Simulation summary

Formula	Symmetry	System	Theory	Density of states within about 0.4 eV of the Fermi level [states/eV per atom]
TaNb3O8	Cmmm	-	PBEsol	0.466
hexagonal Sc₂AgTiN₄	P-6m2	point defect Ti_Ag⁰, 32-atom simulation cell	WC	0.165
TaNbC2	P-3m1	neutral N interstitial, 32-atom cell	PW91	0.262
GaBSb2	P3m1	-	PBE	0.097
1T-NiTe₂	P-3m1	point defect Ni_Te⁰, 27-atom simulation cell	PW91	0.649
orthorhombic PdNiGeSi	Pmn2₁	-	PBE	0.317
cubic CoNi₃Si₈	Pm-3m	-	PBE	0.194
Ti2C	Fd-3m	-	LDA	0.511
Ti4NbAl2C3	R3m	-	PBEsol	0.352
In3NAsSb	P1	-	PBE	0.146
MnP-type PtSi	-	-	LDA	0.251
trigonal NbAlN₂	P-3m1	point defect V_Nb⁰, biaxially strained by +2.4% in the (0001) plane (ordered-cell indices), supercell of 36 atoms	PBE	0.228